1. cubic BAs (F-43m), Cu on B's site, net spin 2 μB at charge 0 and 1 μB at charge -1: HSE06 (remark: the spin is unsure; such values missed their lab check) emission FWHM at 0 K for electron capture in charge state 0 0.12 eV
2. H-terminated Si(100)-(2×1) (one H per dimer atom), band of the bend of CH bonded to two C and Hf (the 5th highest in wavenumber of 6 such; 6 modes per cell) at the reacting site after the step Si-H* + Hf(MeCp)2Me(OMe) → Si-Hf(MeCp)2(OMe)* + CH4, 1.2 nm² surface cell: PBEsol (remark: the product may have lower forms) mean harmonic wavenumber weighted by IR intensity 797 cm^-1
3. 2H-MoSe2:Ru (P63/mmc, [Ru] = 6.7×10²⁰ cm⁻³, 4.17% of Mo sites), bulk layered crystal, periodic neutral dopants, undoped r2SCAN+rVV10 lattice, site symmetry mm2, no SOC: TASK on r2SCAN+rVV10 geometries (remark: not checked against measurements; another form is close in energy, and other methods may prefer it) calculated lowest in-gap impurity band centre, E − E_VBM 0.49 eV, calculated bottom of the lowest dopant-induced band in the gap, with respect to the VBM 0.39 eV, calculated top of the lowest impurity band in the gap above the valence band edge 0.54 eV, occupation of the lowest dopant-induced band in the gap 100 %, Ru character of the lowest in-gap impurity band 20 %, localization on the atoms neighbouring Ru of the lowest in-gap impurity band 11 %
4. adsorbate-free W(110), one impact of a neutral 50 eV Ar atom, target at 0 K, bombarded at 75° to the normal, line of incidence 1.83 and 1.43 Å from two W atoms in the top surface plane, when the incident particle experiences the largest force: r2SCAN molecular dynamics (remark: one trajectory, not a mean) force F exerted on the projectile 11.5 eV/Å, projectile–nearest W distance 2.03 Å, projectile position along the inward surface normal, with the highest host atom as zero -1.80 Å, kinetic energy carried by the projectile 45.94 eV
5. *RuOF4 → *RuF4 + *O on NH*-precovered Ru(0001), 7.9 NH* nm⁻², supercell area of 1.02 nm²: harmonic transition-state theory on rev-vdW-DF2 (remark: this method missed its lab check on clean surfaces' barriers; the layer rearranges into a higher form than its reference, and a lower one may exist; may be too fast, as any rise to the separated fragments isn't counted) log10 of the rate constant of the forward reaction in s⁻¹ at 200 °C 6.8, log10 of the rate constant of the forward reaction in s⁻¹ at 300 °C 8.0, log10 of the rate constant of the forward reaction in s⁻¹ at 400 °C 8.8, log₁₀ of the reaction probability per gas-surface collision at 300 °C, without blocking by the layer 0.0
6. reaction Ti(CH3)Cl3* → Ti(CH3)Cl2* + Cl* on Al-terminated Al3Ti(110) precovered with 7.1 CH3 per nm², supercell area of 1.4 nm²: harmonic transition-state theory on RPBE//rev-vdW-DF2 (remark: an adsorbed state may be short-lived; the layer has a lower arrangement that the search missed; the surface itself rearranges; the layer rearranges into a higher form than its reference, and a lower one may exist; the search may have missed a lower arrangement of the layer; the layer is metastable; a lower path may have been missed; only an estimate, as no saddle converged; may be too fast, as any rise to the separated fragments isn't counted; the reactant is unbound in this method, so this means little) log10 of the rate constant of the forward reaction in s⁻¹ at 200 °C -21.9, log10 of the rate constant of the forward reaction in s⁻¹ at 300 °C -16.1, log10 of the rate constant of the forward reaction in s⁻¹ at 400 °C -12.0
7. perovskite BaTiO3 with 2 K on the Ba site and 1 O vacancy in 8 formula units, Cm symmetry, lowest in energy of the configurations tested, zero-stress cell, axes apc ≤ bpc ≤ cpc, single domain at constant strain and 0 K: LDA (remark: the same calculation in r2SCAN+rVV10 missed its lab check; the field probably drives it into or near another form; the cell is polar, so this may be a frozen ferroelectric's response) effective k value along b over ±1 MV/cm 187, ΔPb at 1 MV/cm (stiffer polarity) 5.24 μC cm⁻², ESD at 1 MV/cm along b (stiffer bias polarity) 2.39 J/cm³, induced dipole moment per unit volume at 1 MV/cm along the dielectrically softer sense of b 27.67 μC cm⁻², stored energy density U under an electric field of 1 MV/cm in the more polarizable sense along b 19.04 J/cm³
8. amorphous indium-gallium oxide (1:1 In:Ga), Ga atom (bonded to 4 O; 3.96 Å from the defect) at an O vacancy (charge 0; the missing O was bonded to 1 In and 2 Ga; nearest metals In at 1.5 Å, Ga at 1.8 Å, Ga at 2.5 Å, Ga at 3.0 Å and Ga at 3.6 Å): HSE06 on r2SCAN geometries (remark: such values missed their lab check; a learned potential made the glass) NQCC C_Q for Ga-71 -9.9 MHz
9. wurtzite AlN (P63mc), Mn_Al, spin-polarized, total moment 4 μB at charge state 0 and 5 μB at charge state -1: DD-r2SCAN (remark: such values missed their lab check) emission FWHM at 0 K for electron capture in charge state 0 0.63 eV, emission linewidth at 0 K for hole capture by the -1 charge state 0.56 eV
10. 5-layer MoSe2 film, AbA–CaC–BcB–CaC–AbA stacked from the bottom, stacking listed bottom to top, anions in uppercase: HSE06 on r2SCAN+rVV10 geometries (remark: not checked against measurements) conduction-band minimum (CBM) located 0.56 of the way from Γ to K, measured from the upper-surface vacuum level -3.971 eV, wavefunction weight on layer 1 from the bottom at the conduction band edge Ec 6 %, wavefunction weight on layer 2 from the bottom at the conduction band edge Ec 24 %, wavefunction weight on layer 3 from the bottom at the conduction band edge Ec 41 %, wavefunction weight on layer 4 from the bottom at the conduction band edge Ec 24 %, wavefunction weight on layer 5 from the bottom at the conduction band edge Ec 6 %
11. hexagonal SiC (4H, P6₃mc) with 1.3×10²¹ Cd atoms/cm³ occupying 2.78% of the Si positions, periodic neutral impurity centers of 3m symmetry, hexagonal site with a first shell of 4 C, pristine r2SCAN lattice vectors, non-SOC calculation: HSE06 on r2SCAN geometries (remark: not checked against measurements; another form is close in energy, and other methods may prefer it; one dopant per cell can't show mixed charge states) host-band free-carrier density normalised to the dopant density 0.00
12. a shorted capacitor of polar (Pca21) ZrO2 (001) between Si-ended CoSi2(001) electrodes, 8 cation planes thick, fluorite-type CoSi2 strained to fit the film, abrupt single-domain model, polarization counted from cubic fluorite: RPBE on r2SCAN+rVV10 geometries (remark: the same calculation in r2SCAN+rVV10 missed its lab check; includes any change in the interface's bonding) n-type Schottky barrier for P away from the electrode relative to P toward it -0.07 eV
13. β-phase PbF2(111), reaction Pb(CO)* + 2 F* → Pb vacancy + PbF2(CO)(g) at a top Pb atom (originally bonded to 7 F), 1.35 nm² supercell: HSE06-D3(BJ)//r2SCAN+rVV10 (remark: not checked against measurements; a state may be metastable; the vacancy's form may be peculiar to r2SCAN+rVV10) desorption energy of the etching product 1.51 eV
14. SiO2/Si(110) interface, Si atom (bonded to 3 Si at 2.35 to 2.42 Å; 2.1 Å from the defect's centre; 8.8 Å into the Si from the interface) at a Si vacancy (charge -2; 8.6 Å into the Si from the interface) in a stack: r2SCAN ΔSCF on HSE06 geometries (remark: atoms' shifts narrowly missed their lab check; one small model of the interface; the frozen core made Si's shifts 12% too large in test molecules) Si 2p core-level shift relative to the mean binding energy inside defect-free Si -0.96 eV
15. interstitial O in amorphous In-Zn oxide (In:Zn = 1:1), at a site where it rests at charge 0 as a peroxide ion, with O bonded to Zn at 1.99 Å, Zn at 2.16 Å, In at 2.21 Å, and O bonded to Zn at 2.12 Å, Zn at 2.19 Å, In at 2.30 Å: r2SCAN (remark: a learned potential made the glass; not checked against measurements, and a related check on crystals missed; a single hole may be bound too weakly; one site in one model; includes a lasting rearrangement of the glass) effective U parameter (correlation energy) -0.24 eV
16. InGaZnO4 (amorphous), In atom (neighbours O at 2.14, 2.15, 2.16, 2.18, 2.19 and 2.20 Å; nearest metal Zn at 2.95 Å; 3.23 Å from the defect) at an O vacancy with one H 2.7 Å away (charge 0; as H on metal; the missing O was bonded to 1 In, 1 Ga and 1 Zn; the metals nearest to the vacant site are In at 2.0 Å, Zn at 2.1 Å, Zn at 2.3 Å, Zn at 3.1 Å and In at 3.2 Å): LAK on r2SCAN geometries (remark: not checked against measurements; a learned potential made the glass; the structure isn't a minimum in HSE06; it may ionize in a larger cell; the isotropic part lacks core polarization; this form is never the stable one in HSE06) Fermi contact term for ¹¹⁵In 90.0 MHz, smallest-magnitude eigenvalue of the In-115 hyperfine matrix 89.0 MHz, intermediate-magnitude principal value of the ¹¹⁵In hyperfine tensor 90.0 MHz, ¹¹⁵In hyperfine coupling tensor principal component (largest in magnitude) 91.0 MHz